When dissolved Mn in Ta2N (P-31m) (rich limits set by the pure elements or spontaneous vacancies, ignoring other compounds) is calculated with PBEsol on r2SCAN geometries (remark: not checked against measurements), the equilibrium E_a for interstitial diffusion from the ground-state site, Ta-rich is 4.41 eV and the equilibrium E_a for interstitial diffusion from the ground-state site, N-rich is 5.99 eV.
When Ru(CH2C(CH)CH2) adsorbed on Al-terminated RuAl(100) precovered with 1.9 tmm per nm² (1.07 nm² cell, tmm: trimethylenemethane) is calculated with rev-vdW-DF2, the shortest Ru-Al distance (adsorbate Ru, surface Al) is 2.48 angstrom, the shortest bond from adsorbate Ru to surface Ru is 2.98 angstrom, the shortest C-Al distance (adsorbate C, surface Al) is 2.13 angstrom, the Ru-C bond length of the adsorbed species is 2.06 angstrom and the longest carbon-carbon bond length in the adsorbate is 1.46 angstrom.